Compound & Space group & Case & Theory & Result \\
\hline
AgRhMg$_2$ & P4/mmm & - & r2SCAN & magnetic moment 0.00 μB per atom \\
Ag$_2$Pd$_6$P(3 1 1) slab & Fm$\bar{3}$m & - & r2SCAN & specific surface energy 1.40 J m-2 \\
ε-Ti2N & P42/mnm & - & G0W0@r2SCAN & hot-electron lifetime at 2 eV (G0W0) 5.5 fs; λ$_{IMFP}$ of electrons at an energy of 2 eV (G0W0) 1.3 nm; λ$_{IMFP}$ of electrons at an energy of 5 eV (G0W0) 0.2 nm; τ$_h$ at 2 eV (G₀W₀) 3.6 fs; inelastic mean free path (IMFP) of 2 eV holes from G₀W₀ 1.0 nm \\
half-Heusler SnPtTi & F$\bar{4}$3m & start: r²SCAN & G0W0@r2SCAN & minimum direct G0W0 band gap (r2SCAN starting point) 1.73 eV; r2SCAN-based G0W0 direct–fundamental gap difference 0.75 eV \\
orthorhombic MoF$_6$(1 1 0) slab & - & - & r2SCAN+rVV10 & specific surface energy 0.14 J m-2 \\
AlAgPd$_2$ & P4/mmm & - & phonons alone in r2SCAN, at 300 K & electron mean free path λ at 300 K (r2SCAN) 25.5 nm \\
YRbAs$_4$O$_{12}$ & C2/c & - & r2SCAN+rVV10 & mass per unit volume 4.36 g/cm^3; signed distance to the hull of all other phases (positive above) 41 meV per atom; cohesive energy (E$_{coh}$) 4.71 eV per atom \\
Al$_6$Co & Cmcm & - & PBEsol & mass per unit volume 3.55 g/cm^3; signed distance to the hull of all other phases (positive above) 67 meV per atom; density of states at the Fermi level 0.49 per eV per atom \\
Zr4Fe4Si7 & I4/mmm & - & r2SCAN & formation energy -0.67 eV per atom \\
ordered ZnSe$_{0.25}$S$_{0.75}$ & I$\bar{4}$2m & temperature: 900, bands: hse06, carriers: electrons, doping: 19 & r2SCAN's bands fitted to HSE06's (with spin-orbit coupling) & electronic band gap used (HSE06 hybrid functional, spin-orbit effects included) 3.03 eV \\
CaGe4O9 & P321 & - & r2SCAN & formation energy -2.03 eV per atom \\
LaNi2GeSb & P4/nmm & - & r2SCAN+rVV10 & hardening of the highest Raman-active phonon for 1% linear compression 15.6 cm⁻¹ \\